DFT results

a constant relaxation time in r²SCAN with spin-orbit coupling run on HgWS2 (P-3m1), temperature: 300, doping: 20 finished: Seebeck coefficient with 10²⁰ electrons per cm³ at 300 K from the bands alone = -257 μV/K, Seebeck coefficient with 10²⁰ holes per cm³ at 300 K from the bands alone = 170 μV/K
Boltzmann transport at a constant relaxation time (r²SCAN's bands fitted to HSE06's, with spin-orbit coupling) run on Ba2Sr4Ge3N4 (Ccce), temperature: 300, bands: hse06, doping: 20 finished: Seebeck coefficient with 10²⁰ electrons per cm³ at 300 K from the bands alone = -32 μV/K, conductivity mass with 10²⁰ electrons per cm³ at 300 K = 3.71 mₑ, complexity factor with 10²⁰ electrons per cm³ at 300 K = 1.2, peak power factor with electrons at 300 K for 10 fs = 7.3 μW/(cm K²), peak power factor with electrons at 300 K for 10 fs along the best axis = 14.3 μW/(cm K²), ratio of the best axis's peak power factor with electrons at 300 K to the worst axis's at that doping = 5.2